Calculated properties

Task: estimate the CCSD(T)//ωB97X-D3(BJ) result for the dissociative (e,2e) reaction of gas-phase InCl(OH)2 leading to neutral In(OH)2 and the Cl⁺ ion (remark: not checked against measurements).
Answer: 0 K thermochemical threshold energy 16.69 eV

Q: What does HSE06 on r²SCAN geometries give for an O atom (bonded to 1 In, 1 Ga and 1 Zn; 3.60 Å from the defect) at an O vacancy (charge +2; the missing O was bonded to 2 Ga and 1 Zn; nearest metals Zn at 2.2 Å, Ga at 2.3 Å, Ga at 2.3 Å, Ga at 3.0 Å and Ga at 3.2 Å) in amorphous In-Ga-Zn oxide (In:Ga:Zn = 1:2:1) (remark: such values missed their lab check; a learned potential made the glass)?
A: The electric quadrupole coupling constant C_Q of the O-17 nucleus is 4.55 MHz.

Task: estimate the harmonic transition-state theory on rev-vdW-DF2 result for the H-transfer step from adsorbed CH3C(C)NH2 to the Co(0001) surface, CH3C(C)NH2* → CH2C(C)NH2* + H* (remark: this method missed its lab check on barriers; the program warned about an electronic state).
Answer: log10 of the forward rate constant in s⁻¹ at 200 °C 3.2, log10 of the forward rate constant in s⁻¹ at 300 °C 4.9, log10 of the forward rate constant in s⁻¹ at 400 °C 6.1 and common logarithm of the rate constant of the back reaction in s⁻¹ per site, at 300 °C and unit coverages 4.3

Task: estimate the RPBE//rev-vdW-DF2 result for the reaction Al(dmap)(CH3)* → Al(CH3)* + dmap* on Cu(111) (dmap: 1-dimethylamino-2-propoxide) (remark: this method puts whole depositions too far uphill).
Answer: ΔE_rxn (species adsorbed separately) 1.33 eV

Task: estimate the rev-vdW-DF2//r²SCAN+rVV10 result for the reaction O-H* + ZrCp(NMe2)3 → O-Zr(C5H5)(NMe2)2* + HNMe2 (first ligand exchange) on amorphous HfO2 with 6.7 OH per nm² (1.19 nm² cell) (remark: r2SCAN+rVV10 missed its lab check on barriers; a barrierless path may exist; one patch of a glass that a learned potential made).
Answer: activation energy from the adsorbed state 0.09 eV and ΔETS with reactants at infinite separation as reference -1.22 eV

Q: What does optB88-vdW//rev-vdW-DF2 give for CH3OH on Al-terminated RuAl(100) (remark: the same calculation in rev-vdW-DF2 missed its lab check on binding energies)?
A: The adsorption Gibbs free energy ΔG_ads(T, p) at T = 200 °C and p = 10 Pa, harmonic approximation is 0.40 eV, the adsorption Gibbs free energy ΔG_ads(T, p) at T = 300 °C and p = 10 Pa, harmonic approximation is 0.63 eV and the adsorption Gibbs free energy ΔG_ads(T, p) at T = 400 °C and p = 10 Pa, harmonic approximation is 0.87 eV.

Q: What does rev-vdW-DF2 give for Co(CO)3* dissociation into Co(CO)2* and CO* on the Co/Si-terminated CoSi2(110) surface (remark: this method missed its lab check)?
A: The ETS − EIS, with the adsorbed reactant as initial state is 0.31 eV.

Task: estimate the ωB97M-V/SMD//B3LYP-D4 result for the aqueous cleavage of the Si-O bond of Si(CH3)3-OSi(OH)3 (a cluster model of a silylated oxide or low-k film) by OH⁻ (3 further explicit waters, etchant at 1 mol/L, associative path) (remark: this method missed its lab check; the change with temperature is unreliable).
Answer: ΔG‡(80 °C, largest rise from reactants or any earlier minimum) 80.5 kJ/mol and base-10 logarithm of the per-bond Eyring rate in s⁻¹ at 80 °C and an etchant concentration of 1 mol L⁻¹ 1.0

Q: What does PBEsol on r²SCAN geometries give for an extra Si atom in amorphous TiSi (relaxed from the largest voids, mean over sites) (remark: the same calculation in r2SCAN missed its lab check; a learned potential made the glass; single hops understate the barrier to diffusion)?
A: The energy barrier of the most facile single hop is 0.94 eV and the dissolution energy at the saddle point of the lowest-barrier hop, relative to bulk Si is 1.13 eV.

Q: What does r²SCAN-D4//ωB97X-D3(BJ) give for the gas-phase dissociation NMe2 → MeN=CH2 + H (parent molecule: dimethylaminyl radical) (remark: not checked against measurements)?
A: The D_0 is 1.65 eV.

Q: What does scalar-relativistic CCSD(T) give for an isolated pair of neutral F and Mo atoms (lowest electronic state found, head-on collision, by centre-of-mass energy) (remark: not checked against measurements)?
A: The minimum approach distance at an energy of 1 eV is 1.439 angstrom, the minimum approach distance at an energy of 3 eV is 1.387 angstrom, the minimum approach distance at an energy of 10 eV is 1.255 angstrom, the minimum approach distance at an energy of 30 eV is 1.078 angstrom, the minimum approach distance at an energy of 100 eV is 0.851 angstrom and the minimum approach distance at an energy of 300 eV is 0.658 angstrom.

Q: What does r²SCAN on HSE06 geometries give for Ge on Si's site next to a vacancy of Si in diamond cubic Si (Fd-3m) (charge -1, spin 3/2, about C3v symmetry, nucleus: Si with 3 Si at 2.35 to 2.37 Å and 1 Ge at 2.44 Å, 4.37 Å from the atom with the most spin, mean of 3 alike) (remark: the ground state is unsure)?
A: The ∫(ρ↑ − ρ↓) dV over the atom's Voronoi cell is 0.067 electrons.

Q: What does DFT-r2SCAN give for the vacancy-mediated Cu self-diffusion jump in Al3Cu2 (P-3m1) (d = 2.85 Å, Δ(x, y, z) = (0.33, 0.67, 0.32) in fractional coordinates) (remark: not checked against measurements; another atom leaves its site on the way; the jump passes through an intermediate minimum)?
A: The saddle-point energy relative to the initial state is 2.37 eV.

Q: What does r²SCAN+rVV10 give for polar orthorhombic (Pca21) Hf0.5Zr0.5O2 with Sr on 3.12% of the cation sites and compensating vacancies on 1.56% of the O sites ((001) film at 0% biaxial strain, one quasi-random Zr16Hf15SrO63 cell)?
A: The unit-cell volume per cation site is 33.77 Å^3, the mean anion polar displacement (fluorite reference) is 0.281 angstrom and the (σxx + σyy)/2 with z along the plane normal, tensile positive is 0.1 GPa.

Q: What does RPA+rSE@PBEsol//r²SCAN+rVV10 give for Hf(NMe2)4 adsorbed on a free monolayer of MoS2 (not dissociated, surface concentration 0.72E14 cm-2) (remark: not checked against measurements; probably bound too strongly, as single excitations are large)?
A: The ΔE_ads (negative means binding) is -0.93 eV.

Task: estimate the B3LYP-D4/C-PCM result for the second transition state in the aqueous cleavage of the In-N bond of In(OH)2(H2O)-NHIn(OH)2(H2O) (a cluster model of InN) by HF with H3O⁺ (3 further explicit waters, etchant at 1 mol/L, its parts already together, a path on which the metal first binds the new group; at this point: In-N breaks and H transfer).
Answer: interatomic distance r(In-N) for the bond to the departing group 2.980 angstrom and imaginary frequency magnitude 153 1/cm